First-principles data

Within r²SCAN on HSE06 geometries, the vacancy–vacancy complex (V_Al–V_O) in theta-Al₂O₃ (charge -2, spin 1/2, on the Al site with 4 O at a mean 1.77 Å and the O site with 3 Al at a mean 1.83 Å, about Cs symmetry, nucleus: Al with 6 O at 1.81 to 2.08 Å, part of the defect, 7.49 Å from the atom with the most spin) (remark: the isotropic part lacks core polarization) is found to have an isotropic hyperfine parameter a for ²⁷Al of 0.44 MHz and a ²⁷Al dipolar hyperfine coupling b (A_∥ = a_iso + 2b) of 0.05 MHz. EtOH adsorbed on hydroxylated monoclinic HfO2(-111), with 2.3 terminal OH, 2.3 bridging OH and 2.3 H2O per nm² (coverage 0.76 per nm², intact) was studied in rev-vdW-DF2//r²SCAN+rVV10 (remark: not checked against measurements), where its E_slab+ads − E_slab − E_ads,free equals -1.08 eV. Within rev-vdW-DF2, substitutional F at the W site 3.1 Å below the Si-terminated (112) surface of tetragonal WSi₂ (structural relaxation displaces fluorine from the site) (remark: this method missed its lab check on pure metals) is found to have a F_W defect formation energy with chemical potentials fixed by gas-phase HF minus ½ H₂ for F and the elemental solid for W of 2.88 eV and an E_segr from a like site at 5.1 Å depth to this site (negative if exothermic) of -0.68 eV. outward diffusion of H at the Mo(110) surface (1.8 H atoms/nm², from its most stable site up to 2.15 Å deep to that on the surface, no tunneling) was studied in BEEF-vdW + harmonic transition-state theory on rescaled rev-vdW-DF2 geometries and vibrations (remark: almost no barrier, so only a formal rate), where its log₁₀[k(200 °C)/s⁻¹] equals 13.0, its log₁₀[k(300 °C)/s⁻¹] equals 13.1 and its log₁₀[k(400 °C)/s⁻¹] equals 13.1.